Calculated properties

crystal; space group; system; theory; remark; result
In5P2As2Sb; Cm; -; DFT-PBEsol; -; energy of formation -0.16 eV per atom
cadmium indium sulfide Cd₅In₂S₈; I4̄m2; -; DFT-PBEsol; -; volume 25.0 Å³ per atom
ordered In₀.₈Al₀.₂N; Imm2; -1.2% strain applied along the [010] axis; GFN1-xTB (tight binding); -; lowest optical phonon at the zone centre (negative if imaginary) 60.22 cm⁻¹
bismuth tin oxide Bi₂SnO₅; Cmc2₁; -; PET-OMat-S (machine-learned potential); -; volume 16.5 Å³ per atom
intermetallic Ti₂NbV₂Fe; C2/m; -1.5% biaxial strain parallel to (100); DFT-PBEsol; -; lowest optical phonon at the zone centre (negative if imaginary) 127.8 cm⁻¹
rubidium scandium telluride RbScTe₂; R3̄m; -1% strain applied along the [11̄00] axis; DFT-r2SCAN; -; volume 34.1 Å³ per atom
Ge₂Si₃C₂; R3m; -; DFT-PBEsol; -; bulk modulus 110 GPa
K2In2SiGe3O12; P1; -; DFT-HSE06; -; calculated smallest direct gap 4.667 eV
GeBi₂Se₄; R3̄m; at a pressure of 1.5 GPa; DFT-HSE06; -; calculated band gap 0.70 eV
yttrium lutetium boride YLu₃B₄; Cm; -; DFT-HSE06; -; volume 17.3 Å³ per atom
titanium palladium sulfide TiPdS₂; P6̄m2; -; PET-OMat-S (machine-learned potential); -; lowest optical phonon at the zone centre (negative if imaginary) 102.1 cm⁻¹
intermetallic TaRuBi; F4̄3m; -; DFT-r2SCAN; -; mean electron mass 0.20 electron masses
Cd6S5Te; Cm; -; Stillinger-Weber (force field); -; bulk modulus 58 GPa
La2CdCu; Amm2; -; PET-OMat-S (machine-learned potential); -; volume 28.0 Å³ per atom
InGaB2As4; Amm2; -; vdW-DF-C09; doubtful: the gap is so narrow that the bands may be crossed or inverted; calculated band gap 0.14 eV
GeSi₈C; R3m; +1% biaxial strain parallel to (101̄0); GFN1-xTB (tight binding); -; volume 20.1 Å³ per atom
Pt4AuCuSn2; Amm2; on the lattice of Ni4AuCuSn2; SOGGA; -; calculated band gap 0.00 eV
LaPtNiZn; R3m; -; DFT (LDA); -; "density of states within about 0.2 eV of the Fermi level 0.494 states/eV per atom; mean Fermi velocity 4.275 10⁵ m/s"
intermetallic PtAl₇; Fmmm; -; MS-PBEl; -; density of states within about 0.2 eV of the Fermi level 0.312 states/eV per atom
Hf2PtSe3Te3; Cm; -; r2SCAN+D3(BJ)-ATM+SOC; -; calculated band gap 0.17 eV
ordered Sn₀.₂₅Si₀.₂₅Ge₀.₅; R3m; (0001) plane strained biaxially by +3%, remaining dimensions unchanged; DFT-PBEsol; -; "mean distance to the nearest neighbour 2.498 Å; shortest distance from Sn to its first shell of neighbours 2.625 Å; longest distance from Sn to its first shell of neighbours 2.674 Å"
Ta₂W₃CN₄; P6̄m2; -; BEEF-vdW; -; volume 10.8 Å³ per atom
In₅GaP₅As; P3m1; -2% biaxial strain parallel to (112̄0); GFN1-xTB (tight binding); -; "energy relative to the unstrained cell 7.073 meV/atom; mean in-plane stress, positive in tension -2.203 GPa"
Tl2HfZrS4Cl2; Pm; -; DFT-HSE06; -; mean distance from Zr to its 6 nearest neighbours 2.551 Å